Calculated properties

a 3-atom Ni cluster on bare MgO(100), lowest form found, unreacted with the surface by rev-vdW-DF2 (remark: the same calculation in r2SCAN+rVV10 missed its lab check) → energy released per atom when isolated adatoms aggregate into the cluster (positive if exothermic) 0.94 eV, E_(N−1) + E_1 − E_N (adsorbed clusters and isolated adatom) 1.68 eV, energy per atom relative to the bulk metal 2.13 eV
amorphous SiO₂ surface with 4.1 fluorine atoms per square nanometer, etch step (*O)2SiF2 + CF4(g) → (*O)SiF3 + *OCF3 (CF4 breaking the Si-O back bond), at the Si that starts bonded to F at 1.56, F at 1.58, O at 1.60 and O at 1.61 Å, whose 1.61 Å bond breaks, 1.45 nm² cell by r2SCAN+rVV10 (remark: one patch of a glass that a learned potential made; one site of one small amorphous model; the surface is metastable, as it has a lower form; charges from the smooth valence density) → overall Bader (AIM) charge on the atoms of gas-phase origin at the TS geometry -0.05 e, sum of the Bader charges of the atoms from the gas phase (products adsorbed) -0.27 e
gaseous IrF4, name: iridium tetrafluoride by r2SCAN-D4//ωB97X-D3(BJ) (remark: not checked against measurements; a ground state's spin is unsure) → ionization energy (adiabatic) 11.61 eV
bilayer of a-HfO₂ on top of a-InGaZnO₄, O vacancy (charge 0; 5.2 Å into the amorphous InGaZnO4 from the interface; nearest its centre are In at 1.6 Å, Ga at 1.7 Å and In at 2.6 Å) in a stack by PBEsol on HSE06 geometries (remark: atoms' shifts narrowly missed their lab check; one small model of the interface) → initial-state shift in the 1s binding energy of one oxygen atom caused by the defect centered 2.8 Å away 0.13 eV, initial-state shift in the 1s binding energy of one oxygen atom caused by the defect centered 3.0 Å away 0.01 eV, initial-state shift in the 1s binding energy of one oxygen atom caused by the defect centered 3.2 Å away -0.15 eV, initial-state shift in the 1s binding energy of one oxygen atom caused by the defect centered 3.3 Å away 0.14 eV, change in O 1s binding energy on introducing the defect (initial-state model, single atom, lower in value of 2 kinds of site 3.4 Å from the defect centre) -0.15 eV, defect-induced ΔE_B(O 1s) (initial state, one atom 3.4 Å from the defect center, higher of 2 distinct values there) 0.09 eV
SiH₂Cl₂ adsorbed on Mo(110)-(2×1)-O with 0.5 ML O in threefold hollows, coverage 0.89 per nm², reacted: split into SiH2Cl (on O) and Cl (on Mo), 1 Si-Cl bond opened by vdW-DF2 (remark: not checked against measurements; other products may be lower) → energy of reactive adsorption from the gas phase, negative for exothermic adsorption -1.38 eV
the reaction AlCl2I* → AlClI* + Cl* on Al/Rh-terminated RhAl(110) by harmonic transition-state theory on rev-vdW-DF2 (remark: this method missed its lab check on barriers; the saddle has no imaginary mode on a rigid slab) → log10 of the reaction probability per gas-surface collision at 300 °C 0.0
diamond cubic elemental silicon, Hᵢ-Cᵢ, charge 0, spin 1/2, about C1 symmetry, nucleus: Si with 4 Si at 2.33 to 2.36 Å, 3.69 Å from the atom with the most spin by DD-PBE0 on HSE06 geometries → net unpaired spin inside the atomic Voronoi polyhedron 0.029 electrons
ordered Hf₀.₅Zr₀.₅O₂ (space group Pc, No. 7), Sb(Hf), an ordered alloy, in its lowest form at each charge by DD-r2SCAN (remark: not checked against measurements) → algebraically smallest eigenvalue of P_ij, the elastic dipole tensor, in the -1 charge state with E_F at the valence-band edge (positive if the crystal expands) 11.9 eV, intermediate principal value of the elastic dipole tensor (positive = expansive) for charge state -1, Fermi level at the VBM 12.5 eV, largest principal value of the elastic dipole tensor in charge state -1 with the Fermi level at the VBM (positive for lattice expansion) 16.7 eV
amorphous Ga₂O₃ (a-Ga₂O₃), O atom (bonded to 3 Ga; 2.96 Å from the defect) at an O vacancy (charge +2; the missing O was bonded to 3 Ga; nearest metals Ga at 2.0 Å, Ga at 2.1 Å, Ga at 2.7 Å, Ga at 3.0 Å and Ga at 3.0 Å) by r2SCAN meta-GGA (remark: not checked against measurements; a learned potential made the glass; without the cell's charged background, about 0.2 eV higher per unit of positive charge; with the core hole its sign may differ) → initial-state oxygen 1s core-electron binding energy minus its mean value in the film without defects 0.48 eV, O 1s binding energy shift without final-state effects, relative to the same atom in the absence of the defect 0.51 eV
gas-phase ion-pair formation e⁻ + Mo(CO)4(CNMe) → Mo(CO)3(CNMe)⁻ + CO⁺ + e⁻, CNMe: methyl isocyanide by PBE0-D3(BJ)//ωB97X-D3(BJ) (remark: not checked against measurements) → thermochemical threshold E_th(0 K) 14.41 eV
tetragonal zirconium oxide, Bi(Zr) by HSE06 hybrid DFT (remark: spin-orbit coupling matters here, and is left out; the host's gap may be too narrow; this method missed its lab check) → trap level E_t − E_v (+1/-1) 2.19 eV, trap depth E_c − E_t (+1/-1) 3.55 eV
beta-Si3N4 (space group P63/m), Se on N's site, charge +1, on the N site with 3 Si at 1.73 to 1.74 Å, atom: N with 4 Si at 1.81 to 2.13 Å, 4.4 Å from the defect by r2SCAN meta-GGA → ground-state partial charge on nitrogen from Bader analysis -2.32 e, Δq_Bader(N) relative to the pristine bulk -0.01 e